{"compound": "YSc5N6", "space_group": "C2/m", "system": "Mn substituting for Sc (site 3 of 3), 1 in 15", "method": "DFT-PBE", "remark": "doubtful: the moment doesn't fit the electron count, so bands are partly filled on this k-mesh", "total spin magnetic moment of the cell [μ_B]": 2.594, "largest local magnetic moment (spin contribution) [μ_B]": 2.462}
{"compound": "orthorhombic WMoO6 (tungsten molybdenum oxide)", "space_group": "Amm2", "system": "Ta(Mo) center, substituted fraction x = 1/4", "method": "WC", "remark": "doubtful", "total spin magnetic moment of the cell [μ_B]": 0.414, "largest local magnetic moment (spin contribution) [μ_B]": 0.045}
{"compound": "wurtzite SZn", "space_group": "P6_3mc", "system": "neutral Vac(Zn) center, cell size N_atoms = 36", "method": "DFT-PBEsol", "remark": "doubtful", "total spin magnetic moment of the cell [μ_B]": 0.134, "largest local magnetic moment (spin contribution) [μ_B]": 0.018}
{"compound": "paraelectric ISSb", "space_group": "Pnma", "system": "neutral Sb(S) center, cell size N_atoms = 24", "method": "r²SCAN+rVV10", "total spin magnetic moment of the cell [μ_B]": 1, "largest local magnetic moment (spin contribution) [μ_B]": 0.163}
{"compound": "tetragonal Sr2ZrTiO6 (strontium zirconium titanium oxide)", "space_group": "I4/m", "system": "Ta(Zr) center, substituted fraction x = 1/4", "method": "optB88-vdW", "remark": "doubtful", "total spin magnetic moment of the cell [μ_B]": 0.253, "largest local magnetic moment (spin contribution) [μ_B]": 0.041}
{"compound": "monoclinic Ge3Si2Sn", "space_group": "Cm", "system": "vanadium substitutional on Sn, substituted fraction x = 1/5", "method": "DFT-PBEsol", "total spin magnetic moment of the cell [μ_B]": 1, "largest local magnetic moment (spin contribution) [μ_B]": 1.133}
{"compound": "hexagonal diamond (C)", "system": "neutral F(i) center, cell size N_atoms = 72", "method": "AM05", "remark": "doubtful: the moment doesn't fit the electron count, so bands are partly filled on this k-mesh", "total spin magnetic moment of the cell [μ_B]": 0.631, "largest local magnetic moment (spin contribution) [μ_B]": 0.091}
{"compound": "trigonal MoS2Se2W", "space_group": "P3m1", "system": "Bi(S) center (site 2 of 4), substituted fraction x = 1/12", "method": "optB86b-vdW", "remark": "doubtful", "total spin magnetic moment of the cell [μ_B]": 0.246, "largest local magnetic moment (spin contribution) [μ_B]": 0.051}